Simulation summary

Formula; Space group; Case; Functional; Remark; Distance from Er to O (the 3 nearest O) [Å]; Stretching force constant between Er and O (the 3 nearest O) [eV/Å²]; Distance from Er to O (the 4th nearest O) [Å]; Stretching force constant between Er and O (the 4th nearest O) [eV/Å²]; Distance from Er to O (the 5th nearest O) [Å]; Stretching force constant between Er and O (the 5th nearest O) [eV/Å²]
ZnInGaO4; R3m; Er on Zn's site, ordered model, charge +1; DFT-PBEsol; its small supercell probably lowers the symmetry; 2.11; 10.1; 2.11; 10.5; 2.37; 1.6